According to PBEsol on r2SCAN geometries, interstitial O (3.6 Å into the electrode from the electrode's outer plane; nearest its centre are O at 0.0 Å, W at 2.0 Å and W at 2.0 Å) in a stack of W(110)/amorphous SiO2/W(110) with an excess of 1.8 O atoms nm⁻² (remark: atoms' shifts narrowly missed their lab check; one small model of the interface; the stack has a lower, rebuilt form) has a defect-induced W 4f XPS binding energy shift in the initial-state approximation for an atom located 2.0 Å from the center of the defect, ranked 3rd of the 3 types there in descending order of value of -0.04 eV, an initial-state ΔBE(W 4f) due to the defect (single atom, 2nd highest ΔBE of 3 site types 2.0 Å from defect center) of 0.04 eV, an initial-state W 4f binding-energy shift caused by the defect (mean over 2 atoms 2.0 Å from the defect's centre, the highest in value of 3 sorts there) of 0.27 eV, an initial-state shift in the 4f binding energy of one tungsten atom caused by the defect centered 2.6 Å away of 0.13 eV, an initial-state shift in the 4f binding energy of one tungsten atom caused by the defect centered 2.7 Å away of 0.07 eV and an initial-state shift in the 4f binding energy of one tungsten atom caused by the defect centered 3.2 Å away of -0.02 eV.